First-principles data

## ZrO2 [C2/m]
DFT-r2SCAN results
shear elastic modulus: 38 GPa
tensile modulus: 102 GPa
expt.: ZrO2 (monoclinic, P21/c): shear modulus 97 GPa (polycrystal, extrapolated to zero porosity); ZrO2 (phase not stated): Young's modulus 205 GPa (298 K)

## Ge5Te3 [#166]
r2SCAN+rVV10 results
volume: 23.8 A^3/atom